Calculated properties

Calculations on the (110) surface plane of PtBa$_{2}$O$_{3}$ (Immm, no. 71) (top layer Ba$_{2}$PtO$_{2}$, then O, from the bulk band edges) with HSE06 yield a VBM depth below vacuum of 3.55 eV.
Calculations on the (210) surface of Cd7ZnTe8 (F-43m) (ending in 2 Te (out of 3 Te) over Cd3Zn, from the bulk band edges) with HSE06 yield a VBM depth below vacuum of 6.10 eV.
Calculations on the (001) surface plane of CrRbO$_{3}$Cl (P2$_{1}$/c, no. 14) (top layer O, then O, from the bulk band edges) with r²SCAN yield a VBM depth below vacuum of 7.71 eV.
With r²SCAN+rVV10, we obtain for the (0001) surface plane of ordered WSe$_{1.5}$S$_{0.5}$ (P$\bar{6}$m2, no. 187) (top layer Se, then W, Se, Se, W, Se and S, from the bulk band edges) a VBM depth below vacuum of 5.09 eV.
Calculations on the (11-23) surface of LaIr3Si7 (R-3c) (ending in La over Si, from the bulk band edges) with r²SCAN yield a VBM depth below vacuum of 3.09 eV.
Calculations on the (01$\bar{1}$) surface plane of BaSi$_{7}$P$_{10}$ (P1, no. 1) (top layer P, then Si, from the bulk band edges) with r²SCAN yield a VBM depth below vacuum of 5.78 eV.
With HSE06, we obtain for the (100) surface of Fe(SeO3)F (P21/c) (ending in O over Se, from the bulk band edges) a VBM depth below vacuum of 9.10 eV.
Calculations on the (010) surface of SrMg2NiF8 (Cmmm) (ending in F over F and SrMg2NiF4, from the bulk band edges) with r²SCAN+U yield a VBM depth below vacuum of 7.94 eV.
With r²SCAN, we obtain for the (010) surface of B (Pnnm) (ending in B (out of 3 B) over 2 B (out of 3 B), 2 B, 2 B, 2 B, 2 B, 3 B, 3 B and 2 B, from the bulk band edges) a VBM depth below vacuum of 5.99 eV.
Calculations on the (11$\bar{2}$0) surface plane of Mo$_{2}$VCrO$_{6}$ (R3, no. 146) (top layer O, then O and O, from the bulk band edges) with r²SCAN+U yield a VBM depth below vacuum of 5.21 eV.
Calculations on the (0001) surface of Y2AlF9 (P-3m1) (ending in half a plane of F over Al, from the bulk band edges) with r²SCAN yield a VBM depth below vacuum of 11.45 eV.
Calculations on the (010) surface plane of PtF$_{4}$ (Fdd2, no. 43) (top layer half a plane of F, then half a plane of F and Pt, from the bulk band edges) with r²SCAN yield a VBM depth below vacuum of 10.70 eV.